We ran r2SCAN+rVV10 on the (011) face of Bi$_2$Sn$_5$O$_{13}$ in P-1, triclinic and found that its ionization potential (IP) is 6.5 eV.
We ran r²SCAN on Y$_4$Co$_7$Ga in R-3m, rhombohedral and found that its D$_{calc}$ is 7.20 g/cm³, its energy above the convex hull of competing phases is 88 meV/atom, its E$_{coh}$ per atom is 4.53 eV per atom and its DOS at the Fermi level is 0.76 per eV per atom.
When KBiTeS in P2$_1$/m, monoclinic is calculated with r2SCAN+rVV10, the atomic volume is 31 Å^3/atom.
When the (001) face of Ti$_5$Re$_3$Ru in I4mm, tetragonal is calculated with r²SCAN (remark: on the second side of (001), next to Ti), the CH$_4$ dissociation barrier starting from the gas-phase molecule at the r2SCAN level is 0.58 eV and the E$_{TS}$(CH$_4$ dissociation, r²SCAN) is 0.58 eV.
We ran r2SCAN+rVV10 on the (100) face of bcc Ta and found that its surface energy per unit area is 3.0 J/m^2. Experimentally, Ta (bcc, Im-3m) has a mean surface energy of 2.9 J/m² (value for 0 K).
We ran r²SCAN on Y2Ru in Pnnm and found that its atomic volume is 28 Å^3/atom.
We ran r2SCAN+rVV10 on Cs2Pd3Te4 in Fmmm and found that its atomic volume is 33 Å^3/atom.
We ran r²SCAN on V$_2$Sb in I4/mmm, tetragonal (spin-unpolarized) and found that its atomic volume is 17 Å^3/atom.